AlAs (aluminium arsenide), interstitial B by r2SCAN (remark: the guest may have taken a host atom's site) → distance from the B atom to its nearest neighbour, As (charge +3) 2.15 Å